First-principles data

We ran PBEsol+DMFT on Mn4HgGaC2 (P-6m2) and found that its largest lasting moment of a d shell in the paramagnet is 2.119 μB and its largest instantaneous moment of a d shell is 2.722 μB.
We ran PBEsol+DMFT on PtNi2Al4 (R-3m) and found that its largest lasting moment of a d shell in the paramagnet is 0.031 μB, its largest instantaneous moment of a d shell is 0.934 μB and its mass enhancement of the quasiparticles is 1.060.
We ran PBEsol+DMFT on Nb4CrOsB4 (P4/m) and found that its largest lasting moment of a d shell in the paramagnet is 0.089 μB, its largest instantaneous moment of a d shell is 1.805 μB and its mass enhancement of the quasiparticles is 1.076.
When TiV2CrN4 (P2/m) is calculated with PBEsol+DMFT, the largest lasting moment of a d shell in the paramagnet is 2.239 μB and the largest instantaneous moment of a d shell is 2.643 μB.
When Zr2W3TiC6 (P4mm) is calculated with PBEsol+DMFT, the largest lasting moment of a d shell in the paramagnet is 0.024 μB, the largest instantaneous moment of a d shell is 1.512 μB and the mass enhancement of the quasiparticles is 1.014.
We ran PBEsol+DMFT on FeNi6Ge (P4/mmm) and found that its largest lasting moment of a d shell in the paramagnet is 2.567 μB and its largest instantaneous moment of a d shell is 2.782 μB.
We ran PBEsol+DMFT on L12 FePd3 (Pm-3m) and found that its largest lasting moment of a d shell in the paramagnet is 2.991 μB and its largest instantaneous moment of a d shell is 3.100 μB.
When molybdenum disulphide (MoS2) (P-6m2) (under biaxial strain of -1.5% in the (0001) plane) is calculated with PBEsol+DMFT, the largest lasting moment of a d shell in the paramagnet is 0.000 μB and the largest instantaneous moment of a d shell is 1.716 μB.
We ran PBEsol+DMFT on LaRuC2 (Cmcm) and found that its largest lasting moment of a d shell in the paramagnet is 0.114 μB, its largest instantaneous moment of a d shell is 1.509 μB and its mass enhancement of the quasiparticles is 1.082.
When Co2SSe2 (R-3m) is calculated with PBEsol+DMFT, the largest lasting moment of a d shell in the paramagnet is 0.237 μB, the largest instantaneous moment of a d shell is 1.385 μB and the mass enhancement of the quasiparticles is 1.478.
When CaCoGe (P4/nmm) is calculated with PBEsol+DMFT, the largest lasting moment of a d shell in the paramagnet is 0.231 μB, the largest instantaneous moment of a d shell is 1.407 μB and the mass enhancement of the quasiparticles is 1.277.
When Nb2Fe7 (Fmmm) is calculated with PBEsol+DMFT, the largest lasting moment of a d shell in the paramagnet is 1.058 μB, the largest instantaneous moment of a d shell is 2.049 μB and the mass enhancement of the quasiparticles is 2.205.
When CoZn3 (I4/mmm) (same cell size and shape as CoNi3) is calculated with PBEsol+DMFT, the largest lasting moment of a d shell in the paramagnet is 0.131 μB, the largest instantaneous moment of a d shell is 1.231 μB and the mass enhancement of the quasiparticles is 1.283.
We ran PBEsol+DMFT on Ca4RuO6 (R-3c) and found that its largest lasting moment of a d shell in the paramagnet is 1.681 μB and its largest instantaneous moment of a d shell is 2.044 μB.
We ran PBEsol+DMFT on La2Ni17 (R-3m) and found that its largest lasting moment of a d shell in the paramagnet is 0.307 μB, its largest instantaneous moment of a d shell is 1.030 μB and its mass enhancement of the quasiparticles is 2.050.
When Fe7Pd (Pmmm) is calculated with PBEsol+DMFT, the largest lasting moment of a d shell in the paramagnet is 2.362 μB and the largest instantaneous moment of a d shell is 2.642 μB.
When Cu4As6N12O (I-43m) (same cell size and shape as Cu4P6N12O) is calculated with PBEsol+DMFT, the largest lasting moment of a d shell in the paramagnet is 0.863 μB and the largest instantaneous moment of a d shell is 0.951 μB.
We ran PBEsol+DMFT on D03 Fe3Ge (under biaxial strain of +2% in the (110) plane) and found that its largest lasting moment of a d shell in the paramagnet is 2.359 μB and its largest instantaneous moment of a d shell is 2.615 μB.
We ran PBEsol+DMFT on ordered Ba0.5Sr0.5NiZnGe2 (C222) (at a pressure of 8 GPa) and found that its largest lasting moment of a d shell in the paramagnet is 0.072 μB, its largest instantaneous moment of a d shell is 0.958 μB and its mass enhancement of the quasiparticles is 1.172.
When Mg3MoN4 (Pmn21) (under biaxial strain of +1.5% in the (010) plane) is calculated with PBEsol+DMFT, the largest lasting moment of a d shell in the paramagnet is 0.041 μB and the largest instantaneous moment of a d shell is 1.651 μB.
We ran PBEsol+DMFT on Li2MoSe4 (Fd-3m) and found that its largest lasting moment of a d shell in the paramagnet is 0.066 μB and its largest instantaneous moment of a d shell is 1.758 μB.
When Rh3Ni7 (C2/m) (-2% biaxial strain in the (100) plane) is calculated with PBEsol+DMFT, the largest lasting moment of a d shell in the paramagnet is 0.244 μB, the largest instantaneous moment of a d shell is 1.247 μB and the mass enhancement of the quasiparticles is 1.712.
We ran PBEsol+DMFT on NiTiO3 (R3) and found that its largest lasting moment of a d shell in the paramagnet is 1.854 μB and its largest instantaneous moment of a d shell is 1.898 μB.
When CuV2O6 (P-1) (-1.6% biaxial strain in the (001) plane) is calculated with PBEsol+DMFT, the largest lasting moment of a d shell in the paramagnet is 0.805 μB and the largest instantaneous moment of a d shell is 0.934 μB.
We ran PBEsol+DMFT on Fe3GeO4 (I-42m) (at a pressure of 3 GPa) (remark: not the ground state) and found that its largest lasting moment of a d shell in the paramagnet is 3.790 μB and its largest instantaneous moment of a d shell is 3.825 μB.
When Rb2FeF5 (P4/mmm) (+3% [001] uniaxial strain) is calculated with PBEsol+DMFT, the largest lasting moment of a d shell in the paramagnet is 4.799 μB and the largest instantaneous moment of a d shell is 4.817 μB.
We ran PBEsol+DMFT on Cr5Ir (P4/mmm) (under biaxial strain of -3% in the (001) plane) and found that its largest lasting moment of a d shell in the paramagnet is 0.393 μB, its largest instantaneous moment of a d shell is 2.006 μB and its mass enhancement of the quasiparticles is 1.276.
We ran PBEsol+DMFT on CsTl2NbS4 (I-42m) and found that its largest lasting moment of a d shell in the paramagnet is 0.048 μB and its largest instantaneous moment of a d shell is 1.651 μB.
When Mn2Se3 (R-3c) is calculated with PBEsol+DMFT, the largest lasting moment of a d shell in the paramagnet is 3.831 μB and the largest instantaneous moment of a d shell is 3.998 μB.
When Fe4Ga3Ge (P4/mmm) is calculated with PBEsol+DMFT, the largest lasting moment of a d shell in the paramagnet is 0.665 μB, the largest instantaneous moment of a d shell is 1.798 μB and the mass enhancement of the quasiparticles is 1.693.
When ordered Zr0.5Ti0.5MnCo (P-4m2) is calculated with PBEsol+DMFT, the largest lasting moment of a d shell in the paramagnet is 0.785 μB, the largest instantaneous moment of a d shell is 2.165 μB and the mass enhancement of the quasiparticles is 1.652.
We ran PBEsol+DMFT on SrRhCl6 (R-3m) and found that its largest lasting moment of a d shell in the paramagnet is 0.750 μB and its largest instantaneous moment of a d shell is 1.416 μB.